Task: estimate the MACE-MPA-0 (machine-learned potential) result for MnScRbCl6 [P312, no. 149].
Answer: shear modulus (Hill average) 2.52 GPa, Young's modulus (Hill average) 7.22 GPa, elastic constant C11 52.36 GPa, elastic constant C12 43.66 GPa, elastic constant C13 11.01 GPa and elastic constant C33 8.08 GPa

Task: estimate the PET-MAD-S 1.6+D3(BJ) (machine-learned potential) result for KLiSnS2 [C2/m].
Answer: shear modulus (Hill average) 5.58 GPa, Young's modulus (Hill average) 15.23 GPa, Poisson's ratio (Hill average) 0.364, longitudinal speed of sound in a polycrystal 2.972 km/s, transverse speed of sound in a polycrystal 1.373 km/s and elastic Debye temperature 156.1 K

Task: estimate the GFN1-xTB (tight binding) result for Ga2AlBAs4 [R3m].
Answer: shear modulus (Hill average) 31.91 GPa, Young's modulus (Hill average) 83.90 GPa, elastic constant C11 117.2 GPa, elastic constant C12 57.59 GPa, elastic constant C13 44.84 GPa and elastic constant C33 151.0 GPa

Task: estimate the PET-OMat-S (machine-learned potential) result for Au2PtTi [P4/mmm, no. 123].
Answer: shear modulus (Hill average) 34.92 GPa, Young's modulus (Hill average) 97.97 GPa, elastic constant C11 218.0 GPa, elastic constant C12 153.6 GPa, elastic constant C13 141.6 GPa and elastic constant C33 206.5 GPa

Task: estimate the PET-OMat-S+D3(BJ) (machine-learned potential) result for B6Sb5P [P31m, no. 157].
Answer: shear modulus (Hill average) 91.56 GPa, Young's modulus (Hill average) 215.9 GPa, highest zone-centre vibration of the computed cell 708.4 cm⁻¹, energy of mixing from BP and BSb in the P63mc structure 30.10 meV/atom, Poisson's ratio (Hill average) 0.179 and Vickers hardness (empirical estimate) 13.82 GPa

Q: What does PET-MAD-S 1.6+D3(BJ) (machine-learned potential) give for HgZn3Ca4As4 [P1, no. 1]?
A: The shear modulus (Hill average) is 25.75 GPa, the Young's modulus (Hill average) is 66.63 GPa, the highest zone-centre vibration of the computed cell is 227.0 cm⁻¹, the energy of mixing from CaZnAs and CaHgAs in the C2/m structure is -12.66 meV/atom, the Poisson's ratio (Hill average) is 0.294 and the longitudinal speed of sound in a polycrystal is 4.131 km/s.

Q: What does GGA-PBEsol give for barium aluminum tantalate (Ba2AlTaO6) [Fm-3m, no. 225]?
A: The shear modulus (Hill average) is 104.9 GPa, the Young's modulus (Hill average) is 262.6 GPa, the elastic constant C11 is 276.8 GPa, the elastic constant C12 is 125.9 GPa and the elastic constant C44 is 130.8 GPa.

Task: estimate the SevenNet-l3i5 (machine-learned potential) result for WTi3CN3 [P4/mmm, no. 123].
Answer: shear modulus (Hill average) 114.0 GPa, Young's modulus (Hill average) 302.9 GPa, elastic constant C11 529.9 GPa, elastic constant C12 165.8 GPa, elastic constant C13 163.7 GPa and elastic constant C33 599.7 GPa

Q: What does SevenNet-l3i5 (machine-learned potential) give for Zn3BeS3Se [R3m, no. 160]?
A: The shear modulus (Hill average) is 29.73 GPa, the Young's modulus (Hill average) is 78.30 GPa, the elastic constant C11 is 110.9 GPa, the elastic constant C12 is 54.87 GPa, the elastic constant C13 is 42.92 GPa and the elastic constant C33 is 138.6 GPa.

Task: estimate the MACE-MPA-0 (machine-learned potential) result for NbNaK2O4 [I-4, no. 82].
Answer: shear modulus (Hill average) 12.53 GPa, Young's modulus (Hill average) 33.34 GPa, elastic constant C11 55.65 GPa, elastic constant C12 23.68 GPa, elastic constant C13 28.71 GPa and elastic constant C33 32.44 GPa

Task: estimate the SevenNet-l3i5 (machine-learned potential) result for Hf3TaP4 [P3m1].
Answer: shear modulus (Hill average) 64.30 GPa, Young's modulus (Hill average) 168.9 GPa, elastic constant C11 205.4 GPa, elastic constant C12 101.4 GPa, elastic constant C13 132.5 GPa and elastic constant C33 229.6 GPa

Task: estimate the PET-OMAD-S (machine-learned potential) result for Cu2TiZrSi4 [P4mm, no. 99].
Answer: shear modulus (Hill average) 82.08 GPa, Young's modulus (Hill average) 203.4 GPa, elastic constant C11 218.4 GPa, elastic constant C12 102.2 GPa, elastic constant C13 88.95 GPa and elastic constant C33 180.6 GPa

Task: estimate the PET-OMat-S (machine-learned potential) result for Li4BaAs2 [R-3m, no. 166].
Answer: shear modulus (Hill average) 28.58 GPa, Young's modulus (Hill average) 66.98 GPa, elastic constant C11 79.26 GPa, elastic constant C12 15.05 GPa, elastic constant C13 9.37 GPa and elastic constant C33 80.03 GPa

Q: What does PET-OMat-S (machine-learned potential) give for CaMnSiCO6 [R3]?
A: The shear modulus (Hill average) is 25.60 GPa, the Young's modulus (Hill average) is 69.11 GPa, the highest zone-centre vibration of the computed cell is 1334 cm⁻¹, the energy of mixing from CaMnC2O6 and CaMnSi2O6 in the R-3 structure is 30.97 meV/atom, the Poisson's ratio (Hill average) is 0.350 and the longitudinal speed of sound in a polycrystal is 6.018 km/s.

Task: estimate the HSE result for IrLaGe [P4/nmm, no. 129].
Answer: shear modulus (Hill average) 51.38 GPa, Young's modulus (Hill average) 123.2 GPa, elastic constant C11 194.8 GPa, elastic constant C12 69.39 GPa, elastic constant C13 32.33 GPa and elastic constant C33 63.62 GPa

Experimentally, Pd2Si (P-62m) has a Debye temperature of 337 K (calorimetric, low-temperature specific heat).
Task: estimate the PET-OMAD-S (machine-learned potential) result for Pd2Si [I4/mmm].
Answer: shear modulus (Hill average) 42.98 GPa, Young's modulus (Hill average) 119.1 GPa, Poisson's ratio (Hill average) 0.386, longitudinal speed of sound in a polycrystal 4.887 km/s, transverse speed of sound in a polycrystal 2.106 km/s and elastic Debye temperature 295.6 K